Calculated properties

Dissolved Hf in TiAl3 (space group I4/mmm) (rich limits set by the pure elements or spontaneous vacancies, ignoring other compounds) was studied in PBEsol on r2SCAN geometries (remark: the same calculation in r2SCAN missed its lab check; this route is in doubt), where its activation energy for Al-vacancy-mediated diffusion at equilibrium under Ti-rich conditions, referenced to the most stable site equals 2.98 eV and its equilibrium activation energy for diffusion by the Al vacancy mechanism, relative to its most stable site (Al-rich limit) equals 5.53 eV.
Ru solute in Al3Sc (space group Pm-3m) (Δμi ≤ 0 and vacancy E_f ≥ 0 as the only bounds on the rich limits, no limits from other compounds) was studied in PBEsol on r2SCAN geometries (remark: the same calculation in r2SCAN missed its lab check), where its equilibrium activation energy for diffusion by the Al vacancy mechanism, relative to its most stable site (Al-rich limit) equals 3.60 eV and its activation energy for Al-vacancy-mediated diffusion at equilibrium under Sc-rich conditions, referenced to the most stable site equals 2.97 eV.